First-principles data

Task: estimate the PET-OMat-S (machine-learned potential) result for trigonal InAl3N4 (space group P3m1).
Answer: cell volume per atom 12 A^3/atom